| compound | space group | case | theory | calculated band gap [eV] |
|---|---|---|---|---|
| monoclinic C6H4BrNO | P21 | - | HSE06+D3(BJ) | 2.20 |
| rhombohedral magnesium mercury selenide Mg3Hg4Se7 | R3m | R3m order with 14% unlike pairs | HSE | 0.50 |